Calculated properties

At the r²SCAN level, thorium triselenide in Pnma shows a calculated least direct gap of 1.82 eV.

According to r²SCAN+rVV10, Li4CaEuPb2 in P4/mmm has a calculated band gap of 0.00 eV.

According to HSE, ordered K0.5Li0.5MgH3 in P-31m has a calculated least direct gap of 4.92 eV, a density of 1.19 g/cm³ and an energy above competing phases of 10 meV/atom.

At the PBEsol+U+V level, cobalt trifluoride in C2/c (element: Co) shows a mean U by linear response of 6.66 eV, a mean V to the ligands by linear response of 1.33 eV and a d share of the valence-band top by PBEsol+U+V of 11 %.

According to r²SCAN+D4, BiSbF8 in P21/m has a volume of 14.5 Å³/atom.

At the HSEsol level, KTlTe2 in I4/mcm shows a magnetic moment of 0.00 μB/atom.

At the r²SCAN level, Sr2LuTaO6 in Fm-3m shows a density of 7.38 g/cm³, an energy above competing phases of 49 meV/atom and a cohesive energy of 6.72 eV/atom.

At the r²SCAN level, LaFeSi in P4/nmm shows a formation energy of -0.48 eV/atom.

At the r²SCAN level, UMo2B6 in Immm shows a density of 8.88 g/cm³, an energy above competing phases of 35 meV/atom, a cohesive energy of 6.50 eV/atom and a states at Fermi level of 0.34 per eV per atom.

According to r²SCAN, Li2PbO3 in C2/c has a volume of 10.9 Å³/atom.

According to r²SCAN, Fe4Pt in R-3m has a calculated band gap of 0.00 eV.

At the r²SCAN+rVV10 level, PdAl2Cl8 in P21/c shows a formation energy of -1.50 eV/atom.